Simulation summary

## LaAgPt2Al2 in No. 66
PBEsol results
energy of formation: -0.80 eV per atom

## BaSrPBr in R3m
LAK results
energy of formation: -1.84 eV per atom

## Zr2AuB2 in No. 65
PET-OMAD-S (machine-learned potential) results
energy of formation: -0.85 eV per atom

## MgZnSeS in P1
HSE06 results
energy of formation: -1.12 eV per atom

## MgCd2S3 in No. 71
LDA results
energy of formation: -0.90 eV per atom

## cadmium gallium telluride in No. 166
rVV10 results
energy of formation: -0.25 eV per atom

## Ba2HFI2 in P-4m2
r2SCAN+rVV10 results
energy of formation: -2.49 eV per atom

## Sc4AlGa3 in No. 8
r2SCAN results
energy of formation: -0.62 eV per atom

## Sc5Nb2O12 in No. 12
MACE-MPA-0 (machine-learned potential) results
energy of formation: -3.29 eV per atom

## Mg2GaSbN4 in No. 31
PBEsol results
remark: doubtful: two programs disagree under PBEsol
energy of formation: -0.48 eV per atom

## SrLaAgIn in F-43m
HSE06 results
remark: doubtful: it includes the strain energy of another functional's geometry
energy of formation: -0.39 eV per atom

## TaAgCu4 in No. 216
HSE06 results
energy of formation: 0.18 eV per atom